First-principles data

crystal; case; method; remark; log10 of the uptake rate ratio, TiN(100) versus SiO2, 150 °C; log10 of the uptake rate ratio, TiN(100) versus SiO2, 250 °C; log10 of the uptake rate ratio, TiN(100) versus SiO2, 350 °C
bare TiN(100) versus amorphous SiO2 with 4.1 OH per nm²; "initial uptake of bis(tert-butylimido)bis(dimethylamido)molybdenum after the inhibitor butanal (100 Pa; a full layer wherever it stays), precursor at 10 Pa"; transition-state theory on optB88-vdW//r2SCAN+rVV10 (no better than guessing on published processes); "r2SCAN+rVV10 missed its lab check on sticking probabilities; first steps on ideal surfaces, not a film's selectivity; one patch of a glass that a learned potential made; the slab has a lower form; this approach missed its lab check on selectivity; uptake on SiO2 may be too high; uptake on TiN(100) is rough"; -54.9; -46.5; -40.8